First-principles data

monoclinic Sr₃TiMo₂O₉ (C2) by r²SCAN+U => average Sr Bader charge 1.64 e, average Ti Bader charge 2.36 e, average Mo Bader charge 2.35 e, average O Bader charge -1.33 e
orthorhombic Fe₈Si₂B₃ (Pmmn) by r²SCAN => average Fe Bader charge 0.29 e, average Si Bader charge -0.25 e, average B Bader charge -0.62 e